When I trapped at a vacancy of Al in Ni2Al3 (P-3m1) (the lowest of the inequivalent Al sites, I next to 5 Ni and 6 Al) is calculated with r²SCAN, the vibrational energy ħω of I in the fixed host (lowest of three modes) is 16 meV, the vibrational energy ħω of I in the fixed host (middle of three modes) is 16 meV and the vibrational energy ħω of I in the fixed host (highest of three modes) is 21 meV.